Simulation summary

amorphous phase of In-Ga-Zn-O with 1:3:2 cation stoichiometry, Zn atom (bonded to 4 O at 1.93 to 2.09 Å), defect-free, melt-quenched sample 1 / LAK on r2SCAN geometries (remark: such values missed their lab check; a learned potential made the glass; the sign means little, as η is near 1) / quadrupole coupling C_Q of ⁶⁷Zn: 19.6 MHz
solid AsCl3, molecular crystal, space group P212121, 4 formula units per primitive cell / PBE0-D4//rev-vdW-DF2 (remark: the same calculation in rev-vdW-DF2 missed its lab check on differences between like compounds; melting and decomposition are ignored) / log10 of the vapor pressure in Pa (-75 °C): -1.0 / log10 of the vapor pressure in Pa (-25 °C): 2.0 / log10 of the vapor pressure in Pa (25 °C): 4.0 / sublimation temperature at a vapor pressure of 1 Torr: 250 K
transition state of the gas-phase oxidative addition Ru(tmm)(CO)2 + Si2H6 → Ru(SiH3)2(tmm)(CO)2, singlet path; tmm: trimethylenemethane / ωB97X-D3(BJ) / magnitude of the imaginary frequency: 364 cm-1 / total Hirshfeld charge on the first reactant's atoms: 0.04 e
3C-SiC (F-43m) with Ga on 1.56% of the C sites (7.6×10²⁰ cm⁻³), periodic array of neutral dopants, at the undoped r2SCAN lattice, no spin-orbit coupling / r²SCAN (remark: not checked against measurements) / shift on doping of the lowest level into which the conduction band edge splits (minority spin): -0.060 eV / spectral weight of the lowest level into which the conduction band edge splits (minority spin): 32 % / shift on doping of the second-lowest level into which the conduction band edge splits (minority spin): 0.059 eV / spectral weight of the second-lowest level into which the conduction band edge splits (minority spin): 66 %